Computed values

According to RPBE on r2SCAN geometries, Mg on Ru's site in amorphous Ru37Ta37N26 (mean over sites) (remark: not checked against measurements; a learned potential made the glass; only 1 site gave a value; sites were chosen for an easy hop of the host's atom) has a binding energy with an adjacent ruthenium vacancy, positive when binding is favorable of 0.08 eV. At the PBEsol on r2SCAN geometries level, silver in place of an ruthenium atom in amorphous Ru₃₇Ta₃₇N₂₆ (mean value over the sites sampled) (remark: not checked against measurements; a learned potential made the glass; only 1 site gave a value; sites were chosen for an easy hop of the host's atom) shows a binding energy with an adjacent ruthenium vacancy, positive when binding is favorable of -0.11 eV. At the DFT (r2SCAN) level, aluminum in place of an ruthenium atom in amorphous Ru₄₆W₂₈N₂₆ (mean value over the sites sampled) (remark: not checked against measurements; a learned potential made the glass; only 2 sites gave a value; sites were chosen for an easy hop of the host's atom) shows a binding energy with an adjacent ruthenium vacancy, positive when binding is favorable of 0.24 eV. At the PBEsol on r2SCAN geometries level, copper in place of an ruthenium atom in amorphous Ru₈₀P₂₀ (mean value over the sites sampled) (remark: not checked against measurements; a learned potential made the glass; sites were chosen for an easy hop of the host's atom) shows a binding energy with an adjacent ruthenium vacancy, positive when binding is favorable of 0.14 eV and a vacancy exchange barrier with a neighboring Ru vacancy of 0.49 eV. At the PBEsol on r2SCAN geometries level, W on Ru's site in amorphous Ru50Ta50 (mean over sites) (remark: not checked against measurements; a learned potential made the glass; some hops don't start from their lowest state; only 2 sites gave a value; sites were chosen for an easy hop of the host's atom) shows a binding energy with an adjacent ruthenium vacancy, positive when binding is favorable of -0.16 eV and a vacancy exchange barrier with a neighboring Ru vacancy of 0.48 eV.